Q: What does HSE06-D3(BJ)//r²SCAN+rVV10 with a ωB97M-V cluster correction give for the etch step (*O)SiF3 + ClF3(g) → *OClF2 + SiF4(g) (ClF3 breaking the last Si-O back bond; once the site has reacted with 1 HF) on α-quartz SiO2(0001) with 9.7 F per nm² (1.44 nm² cell) (remark: not checked against measurements)?
A: The adsorption energy before reaction (negative if bound) is -0.18 eV, the reaction energy (from the separated reactants to the separated products) is 0.12 eV and the reaction energy (from the separated reactants to the adsorbed products, before desorption) is -0.10 eV.